## TaCl<sub>5</sub>/α-cristobalite SiO<sub>2</sub>(101), single-silanol density 4.9 nm⁻², not dissociated, surface concentration 0.61E14 cm-2
ωB97M-V//r2SCAN+rVV10 results
remark: the same calculation in r2SCAN+rVV10 missed its lab check
E<sub>slab</sub>+ads − E<sub>slab</sub> − E<sub>ads</sub>,free: -1.21 eV

## NMe3 adsorbed on Mo(110), with half a layer of O in threefold hollows (2×1), not dissociated, surface concentration 0.89E14 cm-2
r2SCAN+rVV10 results
remark: not checked against measurements
E<sub>slab</sub>+ads − E<sub>slab</sub> − E<sub>ads</sub>,free: -1.07 eV

## H<sub>2</sub>S/r-TiO<sub>2</sub>(110) (clean), not dissociated, surface concentration 0.87E14 cm-2
HSE06-D3//r2SCAN+rVV10 results
remark: not checked against measurements; depends on the slab's thickness
E<sub>slab</sub>+ads − E<sub>slab</sub> − E<sub>ads</sub>,free: -0.90 eV

## C<sub>2</sub>H<sub>4</sub> adsorbate on Ru/Si-terminated RuSi(110) in the CsCl structure
r2SCAN+rVV10//rev-vdW-DF2 results
remark: the same calculation in rev-vdW-DF2 missed its lab check
chemisorption or physisorption energy (negative if bound): -1.08 eV
energy of formation from CH<sub>4</sub>(g) and H<sub>2</sub>(g): 1.53 eV

## atomic O adsorbed on β-Si3N4(0001) with 6.0 Cl and 6.0 NH per nm², 0.67 adsorbates per nm²
HSE06-D3//r2SCAN+rVV10 results
remark: not checked against measurements; at best metastable, as a reacted form is lower in r2SCAN+rVV10; a bond of the surface opens
E<sub>slab</sub>+ads − E<sub>slab</sub> − E<sub>ads</sub>,free: -2.07 eV
adsorption energy referenced to half a gas-phase O<sub>2</sub> molecule: 0.64 eV

## C2H6 adsorbed on bare Ni(111), coverage 1.20 per nm², intact
r2SCAN+rVV10 results
remark: this method missed its lab check
E<sub>slab</sub>+ads − E<sub>slab</sub> − E<sub>ads</sub>,free: -0.31 eV

## W(CO)<sub>6</sub> on hydroxylated monoclinic ZrO<sub>2</sub>(-111) with 4.5 bridging OH per nm², not dissociated, surface concentration 0.75E14 cm-2
rev-vdW-DF2//r2SCAN+rVV10 results
remark: not checked against measurements
E<sub>slab</sub>+ads − E<sub>slab</sub> − E<sub>ads</sub>,free: -0.52 eV

## AlH(CH3)2 adsorbed on Al-terminated γ-TiAl(110)
RPBE//rev-vdW-DF2 results
remark: the same calculation in rev-vdW-DF2 missed its lab check
chemisorption or physisorption energy (negative if bound): -0.85 eV
formation energy relative to Al(s), CH<sub>4</sub>(g) and H<sub>2</sub>(g): 0.97 eV

## HF adsorbate on the clean (110) surface of copper, not dissociated, surface concentration 0.93E14 cm-2
r2SCAN+rVV10 in VASP results
remark: this method missed its lab check
E<sub>slab</sub>+ads − E<sub>slab</sub> − E<sub>ads</sub>,free: -0.37 eV

## SiMe3Cl adsorbed on bare monoclinic HfO2(001), not dissociated, surface concentration 0.95E14 cm-2
rev-vdW-DF2//r2SCAN+rVV10 results
remark: not checked against measurements; the surface is metastable, as it has a lower form; at best metastable, as a reacted form is lower in r2SCAN+rVV10; a bond of the surface opens
E<sub>slab</sub>+ads − E<sub>slab</sub> − E<sub>ads</sub>,free: -1.12 eV

## atomic Cl adsorbed on amorphous Al2O3 with 7.2 F per nm², 0.90 adsorbates per nm²
ωB97M-V//r2SCAN+rVV10 results
remark: not checked against measurements; one small patch, and a learned potential made the glass; the surface is metastable, as it has a lower form; a bond of the surface opens
E<sub>slab</sub>+ads − E<sub>slab</sub> − E<sub>ads</sub>,free: -0.57 eV
adsorption energy referenced to half a gas-phase Cl<sub>2</sub> molecule: 0.68 eV

## PF3 adsorbed on Rh(111)
RPBE//rev-vdW-DF2 results
remark: the same calculation in rev-vdW-DF2 missed its lab check
chemisorption or physisorption energy (negative if bound): -1.20 eV
E<sub>form</sub> (ref. HF(g), PH<sub>3</sub>(g), H<sub>2</sub>(g)): -2.21 eV

## HfCp2Me2 adsorbed on bare θ-TaN(0001), ending in Ta, not dissociated, surface concentration 1.12E14 cm-2
r2SCAN+rVV10 results
remark: this method missed its lab check; partly dissociated, with a bond stretched by over 18%; the surface is metastable, as it has a lower form; at best metastable, as a reacted form is lower in r2SCAN+rVV10
E<sub>slab</sub>+ads − E<sub>slab</sub> − E<sub>ads</sub>,free: -3.14 eV

## SiH<sub>2</sub>F<sub>2</sub>(ads) on IrSi(011) (b < a < c setting) with outermost Si layer
rev-vdW-DF2 results
remark: this method missed its lab check; some starts fell apart, so it may be short-lived
chemisorption or physisorption energy (negative if bound): -0.27 eV
E<sub>form</sub> (ref. HF(g), SiH<sub>4</sub>(g), H<sub>2</sub>(g)): -2.75 eV

## B<sub>2</sub>H<sub>6</sub> adsorbed on the Ru(0001)(2×2)-O surface with O in hcp hollows at 1/4 ML, not dissociated, surface concentration 0.99E14 cm-2
RPBE results
remark: not checked against measurements; at best metastable, as a reacted form is lower in r2SCAN+rVV10
E<sub>slab</sub>+ads − E<sub>slab</sub> − E<sub>ads</sub>,free: -0.08 eV

## NH3 adsorbed on hydroxylated bixbyite In2O3(111), with 3.4 bridging OH per nm², coverage 0.56 per nm², intact
ωB97M-V//r2SCAN+rVV10 results
remark: not checked against measurements
E<sub>slab</sub>+ads − E<sub>slab</sub> − E<sub>ads</sub>,free: -1.08 eV

## O2 adsorbed on Al-terminated RuAl(100) precovered with 16.7 O per nm², 1.07 nm² cell
rev-vdW-DF2 results
remark: this method missed its lab check on clean surfaces; the surface itself rearranges; the layer rearranges into a lower form than its reference; it may split as it lands; the layer has a lower arrangement that the search missed
chemisorption or physisorption energy (negative if bound): -2.61 eV
change in adsorption energy relative to the clean surface (positive = weaker binding): 0.81 eV

## 3-hexyne adsorbed on Co(0001), with a full layer of H in fcc hollows, coverage 1.19 per nm², intact
rev-vdW-DF2 results
remark: not checked against measurements; at best metastable, as a reacted form is lower in r2SCAN+rVV10
E<sub>slab</sub>+ads − E<sub>slab</sub> − E<sub>ads</sub>,free: -0.78 eV

## HNMe2 adsorbed on bare amorphous InGaZnO4, not dissociated, surface concentration 0.86E14 cm-2
ωB97M-V//r2SCAN+rVV10 results
remark: not checked against measurements; one small patch, and a learned potential made the glass
E<sub>slab</sub>+ads − E<sub>slab</sub> − E<sub>ads</sub>,free: -1.91 eV

## AlMe3 adsorbed on bare Pt(111), coverage 0.94 per nm², intact
vdW-DF2 results
remark: the same calculation in r2SCAN+rVV10 missed its lab check; counts from the monomer, though the vapour can be largely dimers; at best metastable, as a reacted form is lower in r2SCAN+rVV10
E<sub>slab</sub>+ads − E<sub>slab</sub> − E<sub>ads</sub>,free: -0.60 eV

## adsorbed HCl on a bare α-MoO<sub>3</sub> (010) surface, not dissociated, surface concentration 0.77E14 cm-2
RPBE-D3//r2SCAN+rVV10 results
remark: not checked against measurements
E<sub>slab</sub>+ads − E<sub>slab</sub> − E<sub>ads</sub>,free: -0.15 eV

## NF<sub>3</sub> adsorbate on the clean (111) surface of iridium, not dissociated, surface concentration 0.98E14 cm-2
rev-vdW-DF2 results
remark: the same calculation in r2SCAN+rVV10 missed its lab check; at best metastable, as a reacted form is lower in r2SCAN+rVV10
E<sub>slab</sub>+ads − E<sub>slab</sub> − E<sub>ads</sub>,free: -0.30 eV

## CH<sub>3</sub>I adsorbed on Si-terminated MnP-type RhSi(011) (axes b < a < c)
RPBE//rev-vdW-DF2 results
remark: the same calculation in rev-vdW-DF2 missed its lab check
chemisorption or physisorption energy (negative if bound): -0.02 eV
E<sub>form</sub> (ref. CH<sub>4</sub>(g), HI(g), H<sub>2</sub>(g)): 0.71 eV

## CF<sub>3</sub>COOH adsorbed on TiN(111) whose next N layer is made up entirely of O, with one H per three O, attached to O, not dissociated, surface concentration 1.08E14 cm-2
rev-vdW-DF2 results
remark: not checked against measurements; an idealized termination
E<sub>slab</sub>+ads − E<sub>slab</sub> − E<sub>ads</sub>,free: -0.96 eV